Crystal & Symmetry & Method & Result \\
\hline
C20H14F4I2N2O4 & P-1 & r2SCAN+rVV10 & elastic stiffness C44 9.4 GPa; elastic stiffness C55 7.1 GPa; elastic stiffness C66 5.9 GPa; elastic stiffness C14 0.8 GPa; elastic stiffness C15 0.5 GPa; elastic stiffness C16 -0.1 GPa \\
Re6IrPd & P-6m2 & DFT-r2SCAN & N(E$_F$) 0.51 per eV per atom \\
Pd$_{15}$Sn$_4$Ta & P4/mmm, #123 & DFT-r2SCAN & interband part of Im ε(ω) at a photon energy of 3 eV 14; interband part of Im ε(ω) at a photon energy of 5 eV 6.4 \\
AsMnO$_5$Zn & Pnma, #62 & r2SCAN+U & first-neighbor distance r(As–O) 1.67 angstrom; first-neighbor distance r(Zn–O) 1.87 angstrom; first-neighbor distance r(Mn–O) 1.89 angstrom \\
Ba$_3$In$_2$O$_9$Te & P-3m1, #164 & DFT-HSE06 & calculated lowest direct bandgap 1.83 eV; calculated fundamental gap including spin–orbit effects 1.77 eV; calculated minimum direct band gap with spin-orbit coupling 1.80 eV \\
Au$_3$RhZn$_7$ & Cmcm, #63 & DFT-r2SCAN & EFG tensor eigenvalue V$_{zz}$ for Rh -9.41 ×10²¹ V/m²; Rh quadrupolar asymmetry parameter η$_Q$ 0.43 \\
CoK$_2$Se$_2$ & Ibam, #72 & DFT-HSE06 & calculated band gap E$_g$ 3.45 eV \\
NiO$_{12}$Pu$_3$Rb$_2$ & R-3m, #166 & r2SCAN shifted to the HSE06 gap & calculated E$_{onset}$ − E$_g$ 0.02 eV; photon energy hν at the 10 per micron onset of direct absorption 2.61 eV; absorption coefficient at 589 nm from direct transitions 0.00 per μm; ideal solar cell efficiency for a 0.5 μm thick absorber with direct absorption only 18.3 % \\
IrV$_5$W$_2$ & I4/mmm, #139 & DFT-r2SCAN & interband part of Im ε(ω) at a photon energy of 3 eV 25; interband part of Im ε(ω) at a photon energy of 5 eV 12 \\
CaGeWO6 & P-31c & DFT-r2SCAN & per-atom electron population of the occupied O(2p) states 5.0; occupied O 2p band centre relative to the VBM -2.00 eV \\
CoO2 & C2/m & r2SCAN+U+rVV10 & elastic stiffness C46 -5.7 GPa \\
LiNi$_2$Si & Fm-3m, #225 & DFT-r2SCAN & average Bader volume per Li atom 2.6 Å³; average Bader volume per Ni atom 13.0 Å³; average Bader volume per Si atom 12.8 Å³ \\
Ba2CoF6 & Cmce & r2SCAN+U & per-atom electron population of the occupied Ba(5p) states 5.9; occupied Ba 5p band centre relative to the VBM -10.57 eV; per-atom electron population of the occupied Co(3d) states 7.1; occupied Co 3d band centre relative to the VBM -2.14 eV; per-atom electron population of the occupied F(2p) states 5.8; occupied F 2p band centre relative to the VBM -3.30 eV \\
V4Mn3Ir & Pmmm & DFT-r2SCAN & slope of ln(magnetic moment) vs. ln(volume) 1.58; bulk modulus (K) 124 GPa \\
ilmenite-type ZnSnO3 & R-3 & DFT-r2SCAN & energy separation between the two highest valence bands 0.00 eV \\
O$_{10}$S$_3$Sr & P2$_1$/c, #14 & DFT-r2SCAN & ΔE$_f$ -1.73 eV atom⁻¹ \\
LaSc2Ge4 & Immm & DFT-r2SCAN & average Bader volume per La atom 23.3 Å³; average Bader volume per Sc atom 12.2 Å³; average Bader volume per Ge atom 25.8 Å³ \\
Sc6SnSe5 & C2/m & DFT-r2SCAN & first-neighbor distance r(Sc–Se) 2.73 angstrom; first-neighbor distance r(Sc–Sn) 2.81 angstrom \\
TlAlCl$_{4}$ & Pnma, No. 62 & DFT-HSE06 & calculated band gap E$_g$ 5.82 eV \\
ScCrRu2C & P4/mmm & DFT-r2SCAN & mean atomic volume 13.3 Å^3/atom \\
Au$_2$I$_8$U & P-1, #2 & r2SCAN+rVV10 & Au 5d projected DOS at the Fermi level (states/eV per Au atom) 0.11; U 6d projected DOS at the Fermi level (states/eV per U atom) 0.004; U 5f projected DOS at the Fermi level (states/eV per U atom) 0.037; I 5p projected DOS at the Fermi level (states/eV per I atom) 0.091 \\
GaLa$_8$Zn$_2$ & C2/m, #12 & DFT-r2SCAN & lightness in the CIE L*a*b* color space 86; CIELAB a* -1; color parameter b* 2; CIELAB chroma C* 2 \\
ErLiO$_8$W$_2$ & P2/c, #13 & DFT-r2SCAN & mean atomic volume 12.0 Å^3/atom \\
FeMoPt$_6$ & P4/mmm, #123 & DFT-r2SCAN & Bader partial charge averaged over Mo sites 1.27 e; Bader partial charge averaged over Fe sites 0.99 e; Bader partial charge averaged over Pt sites -0.38 e \\
PbTiO3 & C2/c & DFT-r2SCAN & CBM effective mass 2.00 mₑ \\
Na3Pr2NdSe6 & C2/m & r2SCAN+rVV10 & hole effective mass perpendicular to the ab plane 0.60 mₑ; hole mass along the a-axis 1.8 mₑ; b-axis hole effective mass 1.8 mₑ \\
Mg16Al12Sn & Cm & DFT-r2SCAN & calculated band gap E$_g$ 0.00 eV \\
CrI$_2$ & C2/m, #12 & r2SCAN+U+rVV10 & Bader partial charge averaged over Cr sites 1.11 e; Bader partial charge averaged over I sites -0.55 e \\
B$_2$Fe$_4$MnP & I4/mcm, #140 & DFT-r2SCAN & ρλ along the worst axis 13.1 ×10⁻¹⁶ Ω m²; charge-current spin polarization P$_j$ 36 % \\
NiO$_6$PoRa$_2$ & R-3m, #166 & r2SCAN+U shifted to the HSE06 gap & long-wavelength refractive index 2.19; high-frequency dielectric constant 4.81; refractive index n (λ = 589 nm) 2.43; double refraction at long wavelengths 0.058; birefringence at a wavelength of 589 nm 0.082; photon energy hν at the 1 per micron onset of direct absorption 2.23 eV \\
CaS$_4$Sc$_3$ & Cmmm, #65 & DFT-r2SCAN & interband part of Im ε(ω) at a photon energy of 3 eV 0.68; interband part of Im ε(ω) at a photon energy of 5 eV 5.5 \\
Al$_9$Au$_2$Ba$_3$ & Immm, #71 & DFT-r2SCAN & elastic stiffness C11 126 GPa; elastic stiffness C12 34.9 GPa; elastic stiffness C13 34.5 GPa; elastic stiffness C22 65.9 GPa; elastic stiffness C23 15.7 GPa; elastic stiffness C33 123 GPa \\